Tc2U in Cmcm by r²SCAN => density 13.53 g/cm³, energy above competing phases 65 meV/atom, cohesive energy 6.06 eV/atom, states at Fermi level 1.25 per eV per atom
CrF6In in Imma by r2SCAN+U => largest atomic moment 2.41 μB, magnetisation 0.00 T, lead of parallel spins over the best other order -5 meV per magnetic atom